Task: estimate the r2SCAN result for an In atom (with a share of the trapped electrons; neighbours O at 2.13, 2.14, 2.21 and 2.24 Å; nearest metal In at 2.81 Å; 1.72 Å from the defect) at an O vacancy (charge 0; the missing O was bonded to 2 In and 1 Ga; nearest metals In at 1.7 Å, In at 1.8 Å, Ga at 2.2 Å, Ga at 2.9 Å and In at 3.4 Å) in low-density amorphous structure of InGaZnO4 at 5.24 grams per cubic centimetre (remark: a learned potential made the glass).
Answer: ns(defect) − ns(no defect) within the same atom's sphere 0.08